trigonal Zn$_{4}$Se$_{3}$Te (P3m1, No. 156); DFT (LDA); ΔH$_{f}$: -0.59 eV/atom
hexagonal Zr$_{6}$GaSn (P-6m2, No. 187); DFT-PBE; ΔH$_{f}$: -0.33 eV/atom
orthorhombic FeCoNi (Imm2, No. 44); MACE-MPA-0 (machine-learned potential); ΔH$_{f}$: 0.01 eV/atom
Sn2GeSiO8 (I-4); DFT-PBE; ΔH$_{f}$: -1.71 eV/atom